Simulation summary

Crystal; Symmetry; System; Method; Remark; Result
third transition state in the aqueous cleavage of the Si-O bond of Si(OSiH3)(OH)2-OSiH3 (a cluster model of SiO2) by two HF; -; "3 further explicit waters, etchant at 1 mol/L, its parts already together, associative path; at this point: Si-O breaks"; B3LYP-D4/C-PCM; -; "Si-O distance (bond to the leaving group) 2.232 Å; magnitude of the imaginary frequency 128 cm-1"
low quartz (SiO₂); -; Zn(Si) defect, in its lowest form at each charge; r²SCAN; not checked against measurements; "relaxation volume (charge -2, Fermi level at the valence band top) 11.5 Å³; relaxation volume (charge -2, Fermi level at the conduction band bottom) -18.3 Å³; slope of the formation energy with tensile biaxial strain in the (001) plane (charge -2, Fermi level at the valence band top) -67 meV/%; slope of the formation energy with tensile strain under uniaxial stress along [100] (charge -2, Fermi level at the valence band top, minimum over orientations) -40 meV/%; slope of the formation energy with tensile strain under uniaxial stress along [100] (charge -2, Fermi level at the valence band top, maximum over orientations) -3 meV/%"
cubic RuSi (ruthenium silicide); Pm-3m, No. 221; V_Si–O complex, O next to 1 Si, including the vacancy's formation, O taken from H2O with release of H2, removed Si referred to the pure element; RPBE on rescaled r2SCAN geometries; not checked against measurements; "solution energy (without zero-point energy) 3.81 eV; solution energy (with zero-point energy from r2SCAN) 3.61 eV"
amorphous In2O3; -; "O atom (bonded to 4 In; 3.93 Å from the defect) at interstitial H (charge +1; as a hydroxyl; nearest metals In at 2.5 Å, In at 2.5 Å, In at 2.7 Å, In at 2.8 Å and In at 2.9 Å)"; HSE06 on r2SCAN geometries; "such values missed their lab check; a learned potential made the glass"; quadrupole coupling C_Q of ¹⁷O 1.83 MHz